First-principles data

Rb2SeBr4Cl2 [I4/mmm] | r2SCAN+rVV10 shifted to the HSE06 gap | calculated absorption onset energy minus bandgap 0.41 eV | photon energy at which the direct absorption coefficient reaches 10 μm⁻¹ 2.90 eV | direct contribution to the absorption coefficient at 589 nm 0.00 per μm | ideal solar cell efficiency for a 0.5 μm thick absorber with direct absorption only 5.3 %
Ba2GaTiSe5 [Cmc2_1] | r2SCAN+rVV10 shifted to the HSE06 gap | calculated absorption onset energy minus bandgap 0.21 eV | photon energy at which the direct absorption coefficient reaches 10 μm⁻¹ 3.05 eV | direct contribution to the absorption coefficient at 589 nm 4.9 per μm | ideal solar cell efficiency for a 0.5 μm thick absorber with direct absorption only 17.9 %
PbCuScSe2S [Cmcm] | r2SCAN shifted to the HSE06 gap | calculated absorption onset energy minus bandgap 0.24 eV | photon energy at which the direct absorption coefficient reaches 10 μm⁻¹ 2.76 eV | direct contribution to the absorption coefficient at 589 nm 0.00 per μm | ideal solar cell efficiency for a 0.5 μm thick absorber with direct absorption only 14.7 %
Ba5Sb2O2 [C2/m] | r2SCAN+rVV10 shifted to the HSE06 gap | calculated absorption onset energy minus bandgap 0.07 eV | photon energy at which the direct absorption coefficient reaches 10 μm⁻¹ 2.12 eV | direct contribution to the absorption coefficient at 589 nm 9.1 per μm | ideal solar cell efficiency for a 0.5 μm thick absorber with direct absorption only 27.8 %
CdTe [Pnma] | r2SCAN+rVV10 shifted to the HSE06 gap | calculated absorption onset energy minus bandgap 0.55 eV | photon energy at which the direct absorption coefficient reaches 10 μm⁻¹ 2.39 eV | direct contribution to the absorption coefficient at 589 nm 5.5 per μm | ideal solar cell efficiency for a 0.5 μm thick absorber with direct absorption only 17.7 %
FePdF6 [R-3] | r2SCAN+U shifted to the HSE06 gap | calculated absorption onset energy minus bandgap 0.28 eV | photon energy at which the direct absorption coefficient reaches 10 μm⁻¹ 3.99 eV | direct contribution to the absorption coefficient at 589 nm 0.00 per μm | ideal solar cell efficiency for a 0.5 μm thick absorber with direct absorption only 11.8 %
NaPb2GaBr6 [R3] | r2SCAN shifted to the HSE06 gap+SOC | calculated absorption onset energy minus bandgap 0.26 eV | photon energy at which the direct absorption coefficient reaches 10 μm⁻¹ 3.33 eV | direct contribution to the absorption coefficient at 589 nm 0.00 per μm | ideal solar cell efficiency for a 0.5 μm thick absorber with direct absorption only 11.5 %
Ca2CrN3 [P-1] | r2SCAN shifted to the HSE06 gap | calculated absorption onset energy minus bandgap 0.14 eV | photon energy at which the direct absorption coefficient reaches 10 μm⁻¹ 2.46 eV | direct contribution to the absorption coefficient at 589 nm 0.00 per μm | ideal solar cell efficiency for a 0.5 μm thick absorber with direct absorption only 17.4 %
InCrSe3 [Pnma] | r2SCAN+rVV10 shifted to the HSE06 gap | calculated absorption onset energy minus bandgap 0.28 eV | photon energy at which the direct absorption coefficient reaches 10 μm⁻¹ 2.41 eV | direct contribution to the absorption coefficient at 589 nm 2.0 per μm | ideal solar cell efficiency for a 0.5 μm thick absorber with direct absorption only 18.7 %
CsIn4Br5 [I4/mmm] | r2SCAN+rVV10 shifted to the HSE06 gap | calculated absorption onset energy minus bandgap 0.02 eV | photon energy at which the direct absorption coefficient reaches 10 μm⁻¹ 3.09 eV | direct contribution to the absorption coefficient at 589 nm 0.00 per μm | ideal solar cell efficiency for a 0.5 μm thick absorber with direct absorption only 17.0 %
Fe3(P2O7)2 [P2_1/c] | r2SCAN+U shifted to the HSE06 gap | calculated absorption onset energy minus bandgap 0.00 eV | photon energy at which the direct absorption coefficient reaches 10 μm⁻¹ 1.51 eV | direct contribution to the absorption coefficient at 589 nm 0.00 per μm | ideal solar cell efficiency for a 0.5 μm thick absorber with direct absorption only 12.0 %
CsIn2WF8 [P-1] | r2SCAN+U shifted to the HSE06 gap | calculated absorption onset energy minus bandgap 0.14 eV | photon energy at which the direct absorption coefficient reaches 10 μm⁻¹ 0.88 eV | direct contribution to the absorption coefficient at 589 nm 0.99 per μm | ideal solar cell efficiency for a 0.5 μm thick absorber with direct absorption only 19.1 %